In$_{3}$VO$_{7}$ (No. 63) / r²SCAN / bulk modulus B$_{0}$ 169 GPa